the reaction MoO2Br2(g) + H2O(g) → Mo(s) + 3/2 O2(g) + 2 HBr(g) by ωB97M-V with measured sublimation enthalpies (remark: this method missed its lab check) → reaction enthalpy at 298 K 6.30 eV
reaction Ru(MeCp)2(g) + 6 N2H4(g) → Ru(s) + 12 HCN(g) + 13 H2(g) by CCSD(T) with measured sublimation enthalpies → reaction enthalpy at 298 K 8.72 eV